1. Zr5Pb3O in P63/mcm, (10-10) surface, ending in Pb over Zr: DFT (r2SCAN) surface energy per unit area 1.31 J m⁻²
2. VP4 in C2/c, (010) surface, ending in 2 P over 2 P and V: DFT (r2SCAN) surface energy per unit area 1.32 J m⁻²